Computed values

Task: estimate the PBEsol on HSE06 geometries result for substitutional Ta on the Hf site neighboring substitutional Sr on the Hf site (TaHf–SrHf) in HfZrO₄ (Pc, #7) (polar orthorhombic phase, Hf and Zr in alternate (001) planes, charge -2, spin 1/2, about C1 symmetry, nucleus: Hf with 7 O at 2.03 to 2.26 Å, 3.75 Å from the atom with the most spin).
Answer: net unpaired spin inside the atomic Voronoi polyhedron 0.009 electrons

Task: estimate the PBEsol ΔSCF on HSE06 geometries result for an O atom (bonded to 2 Si at 1.61 to 1.63 Å with an angle of 159°; 2.3 Å from the defect's centre; 0.1 Å into the Si0.75Ge0.25 from the Si0.75Ge0.25/SiO2 interface at the channel's lower face) at a Si dangling bond (backed by two Ge and one O) with added S (charge 0; spin moment 1 μB; 0.8 Å into the amorphous SiO2 from the Si0.75Ge0.25/SiO2 interface at the channel's lower face) in a stack of HfO₂/SiO₂ on (001) Si₀.₇₅Ge₀.₂₅ coherently strained to silicon (remark: atoms' shifts narrowly missed their lab check; one small model of the interface; the alloy is an ordered stand-in; the mean of any spin-split line).
Answer: change in the same atom's O 1s binding energy on introducing the defect -0.56 eV